First-principles data

carbon in Al6Ga30N36 was studied in HSE06 multiphonon capture (equal parabolas, linear coupling) plus radiative capture, where its log₁₀ of the hole capture rate constant equals -6.74 cm³/s.
orthorhombic ThSF2 (space group No. 63) was studied in r2SCAN, where its magnetic moment per atom equals 0.00 Bohr magnetons per atom.
Within r2SCAN, the (001) surface plane of tetragonal Zr3Te (space group No. 82) is found to have an electron work function of 3.23 eV.
Within r²SCAN+rVV10, trigonal lithium hexafluoroplumbate (space group No. 162) is found to have a magnetic moment per atom of 0.00 Bohr magnetons per atom.
orthorhombic Ca2BiVO6 (space group No. 36) was studied in HSE06, where its calculated VBM–CBM gap equals 4.21 eV.
Within r2SCAN, monoclinic Ba2LaTaO6 (space group No. 14) is found to have a formation energy of -3.38 eV atom⁻¹.
Within r²SCAN+rVV10, monoclinic Ra2Ca(O2)3 (space group No. 15) is found to have a magnetic moment per atom of 0.00 Bohr magnetons per atom.
Within r2SCAN, rhombohedral Ni4GaGe3 (space group No. 146) is found to have a cell volume per atom of 12.5 Å3/atom.
Within PBEsol, WS2: monolayer WS2 with 1 O and 2 H added, and 2 W removed, structure 7dd903 is found to have an E − E_start of 0.54 eV.
orthorhombic Cs2PdCl2F2 (space group No. 65) was studied in HSE06, where its calculated VBM–CBM gap equals 3.47 eV.
The (0001) surface plane of rhombohedral Li2Ac3Rh7 (space group No. 166) was studied in r2SCAN, where its electron work function equals 2.18 eV.
Within r2SCAN, orthorhombic Ag2Si2O5 (space group No. 37) is found to have a cell volume per atom of 14.5 Å3/atom.
Within PBE, tetragonal Pd4ZnGa2Al (space group No. 123) is found to have a density of 9.28 g cm⁻³, an E_compound − E_competing phases of 51 meV atom⁻¹, a cohesive energy of the solid of 3.72 eV atom⁻¹ and a D(EF) of 0.37 per eV per atom.
trigonal K2ZrAs2 (space group No. 164) was studied in BEEF-vdW, where its magnetic moment per atom equals 0.00 Bohr magnetons per atom.
rhombohedral nickel subsulfide (space group No. 155) was studied in PBE, where its magnetic moment per atom equals 0.00 Bohr magnetons per atom.
Within r²SCAN+rVV10, monoclinic NiTi2S4 (space group No. 12) is found to have a density of 4.19 g cm⁻³, an E_compound − E_competing phases of -1 meV atom⁻¹ and a cohesive energy of the solid of 5.23 eV atom⁻¹.
Within r²SCAN+rVV10, the (001) surface plane of Ruddlesden-Popper Ba2RuO4 is found to have an E_surf of 0.63 J m-2.
+2%-strained AlGa2InSb4 was studied in HSE with spin-orbit coupling, exact exchange interpolated by composition, where its lowest X- or L-valley energy relative to the Γ conduction-band minimum equals 0.149 eV.
Within r²SCAN+rVV10, cubic Pt3PbH (space group No. 221) is found to have a magnetic moment per atom of 0.00 Bohr magnetons per atom.
Si: the Si(001) surface with 2 B, 1 Si and 3 H added, structure 2eefa8 was studied in PBEsol, where its E − E_start equals -6.47 eV.
AlSb grown at 700 °C (anion share 0.75) with Zn at a doping level of 10^20.62 cm⁻³ was studied in HSE (33% exact exchange) defect energies in mass action (remark: in holes, at the solubility limit), where its log10 of the doping limit in cm⁻³ equals 20.00.
Within r2SCAN, orthorhombic CaLa2PtGe2 (space group No. 62) is found to have a magnetic moment per atom of 0.00 Bohr magnetons per atom.
rhombohedral CaRhF6 (space group No. 148) was studied in r2SCAN, where its density equals 3.66 g cm⁻³, its E_compound − E_competing phases equals -31 meV atom⁻¹ and its cohesive energy of the solid equals 4.27 eV atom⁻¹.
−1.5% strained Ir(111) with a surface layer of Pd was studied in PBE, where its d-band center εd equals -2.35 eV, its minimum site-exchange energy with the second layer equals 0.57 eV, its OH adsorption energy relative to the scaling line equals 0.05 eV and its overpotential for ORR equals 0.793 V.